DFT results

According to LAK on r²SCAN geometries, a Ga atom (bonded to 4 O; 3.83 Å from the defect) at interstitial H (charge -1; as H on metal; nearest metals Ga at 1.7 Å, Zn at 1.8 Å, Ga at 2.5 Å, In at 2.9 Å and In at 3.2 Å) in a-InGaZnO4 model prepared by cooling at 3 K/ps (remark: such values missed their lab check; a learned potential made the glass; usually not the lowest form at this charge) has a NQCC C_Q for Ga-71 of 10.8 MHz.